Simulation summary

[DFT-r2SCAN] Zn₃Ni₂Nb [No. 123]: mean density of states in a window of roughly ±0.2 eV centred on EF = 0.482 states/eV per atom
[DFT-HSE06] Ga₄CuCo₅ [No. 123], (110) surface plane, slab thickness = 8.0 Å: mean density of states in a window of roughly ±0.2 eV centred on EF = 0.171 states/eV per atom, near-EF spin polarization = 46.57 %, maximum local spin moment = 1.933 μB
[DFT-PBEsol] ZnTi₃N [No. 194], (101̄0) surface plane, slab thickness = 4.9 Å: mean density of states in a window of roughly ±0.2 eV centred on EF = 1.341 states/eV per atom
[DFT-r2SCAN] Pt₅V₄Ti [No. 123], (110) surface plane, slab thickness = 3.8 Å: mean density of states in a window of roughly ±0.2 eV centred on EF = 1.192 states/eV per atom
[BEEF-vdW] Co₂Ir₃W, (110) surface slab, slab thickness of about 8 Å, indexed in the ordered cell, Co atoms nearest the surface replaced with Ni: mean density of states in a window of roughly ±0.2 eV centred on EF = 1.345 states/eV per atom, near-EF spin polarization = -16.31 %, maximum local spin moment = 1.210 μB
[DFT-HSE06] Mn4GaAl [Cmmm]: mean density of states in a window of roughly ±0.2 eV centred on EF = 0.658 states/eV per atom
[DFT-r2SCAN] GaIn₂Ba [No. 38], (010) surface plane, slab thickness = 5.0 Å: mean density of states in a window of roughly ±0.2 eV centred on EF = 0.565 states/eV per atom
[vdW-DF3-opt1] Ni₂Nb [No. 63], (100) surface plane, slab thickness = 7.8 Å: mean density of states in a window of roughly ±0.2 eV centred on EF = 1.080 states/eV per atom